Calculations on the reaction SiCl2(g) + H* → SiHCl2* (insertion in a surface bond) at a surface Si atom on H-covered Si(111) (periodic surface cell, 1.15 nm²) with ωB97M-V//r2SCAN+rVV10 with a CCSD(T) cluster correction (remark: not checked against measurements) yield an activation energy with respect to the adsorbed reactant of 0.52 eV, an E$_{TS}$ − E(separated reactants) of 0.25 eV, a reverse barrier of 2.10 eV and an energetic span of the reaction path (largest rise from any state to a later one) of 0.52 eV. With rev-vdW-DF2//r2SCAN+rVV10, we obtain for the reaction O-[C4H12NSi]* + Ru(acac)3 → O-Ru(acac)2* + [C4H12NSi]acac (Ru(acac)3 = tris(acetylacetonato)ruthenium) at a full inhibitor layer of bis(dimethylamino)dimethylsilane (bound by SiMe2(NMe2)2 + H* → SiC4H12N* + C2H7N; 0.7 per nm²) on methylated a-SiO$_2$ representing SiOCH, with surface densities of 2.8 nm⁻² for Si-CH$_3$ and 1.4 nm⁻² for OH (simulation cell cross-section 1.45 nm²) (remark: not checked against measurements; a higher saddle may lie on the way; crowded by its periodic images; one patch of a glass that a learned potential made; the slab may have a lower form) an energy barrier with respect to the adsorbed state of 3.67 eV.